DFT results

Calculations on a surface Rh atom (bonded to H and 9 Rh, and to Si of the adsorbate; 0.1 Å above the adsorbate-free surface's top heavy atom; one of 3 alike) beside reacted SiH4 (split into SiH (on Rh) and 3 × H (on Rh)) on bare Rh(111) (coverage 1.01 per nm²) with r2SCAN+rVV10 (remark: other products may be lower) yield a Rh-H bond distance of 1.78 angstrom, a d_min(Rh–Rh) of 2.67 angstrom, a length of the longest rhodium–rhodium bond of 2.76 angstrom and an interatomic distance of the Rh-Si bond (substrate to adsorbate) of 2.28 angstrom.